First-principles data

Q: What does DFT-HSE06 give for Mg3WO6 (space group R3)?
A: The calculated band gap is 4.9 eV.

Q: What does DFT-r2SCAN give for Cr$_2$SnO$_6$ (space group P4$_2$/mnm, no. 136)?
A: The calculated band gap is 0.0 eV.

Q: What does r²SCANh give for Y$_4$Ta$_{12}$O$_{35}$S (space group Cm, no. 8)?
A: The calculated band gap is 3.0 eV.

Q: What does HSE06+D3 give for MoTe$_2$ (space group P6$_3$/mmc, no. 194)?
A: The calculated band gap is 0.9 eV.
Experiment gives it a band gap of 1.0 eV (indirect, bulk).

Q: What does r²SCAN+rVV10 give for Li$_2$CdSiSe$_4$ (space group Pmn2$_1$, no. 31)?
A: The calculated band gap is 2.5 eV.

Q: What does HSE06 with spin-orbit coupling give for Au3TaTe4 (space group P-43m)?
A: The calculated band gap is 1.6 eV.

Task: estimate the DFT-HSE06 result for LiAgF$_4$ (space group I4/mcm, no. 140).
Answer: calculated band gap 3.1 eV

Q: What does DD-r²SCANH with spin-orbit coupling give for Y$_3$CuSiSe$_7$ (space group P6$_3$, no. 173)?
A: The calculated band gap is 2.5 eV.

Task: estimate the DFT-HSE06 result for KPtBi (space group Cmcm, no. 63).
Answer: calculated band gap 0.0 eV

Q: What does DFT-HSE06 give for Rb$_2$MgZn$_2$Si$_2$H$_{10}$ (space group C2/c, no. 15)?
A: The calculated band gap is 3.0 eV.

Q: What does DFT-HSE06 give for AgAlI$_4$ (space group P$\bar{4}$2c, no. 112)?
A: The calculated band gap is 3.9 eV.

Q: What does DFT-r2SCAN give for CdTi$_5$Nb$_6$O$_{26}$ (space group P2/m, no. 10)?
A: The calculated band gap is 2.5 eV.

Q: What does DFT-r2SCAN give for Mg2Mo2C (space group P-3m1)?
A: The calculated band gap is 0.0 eV.

Q: What does DFT-HSE06 give for CsBa$_2$W$_2$ReO$_{12}$ (space group C2/c, no. 15)?
A: The calculated band gap is 4.8 eV.

Task: estimate the DFT-HSE06 result for In$_{11}$Ga$_{12}$Ge$_2$P$_{23}$ (space group P3m1, no. 156).
Answer: calculated band gap 1.2 eV

Q: What does DFT-HSE06 give for Ba2CaB2N4 (space group R-3m)?
A: The calculated band gap is 3.3 eV.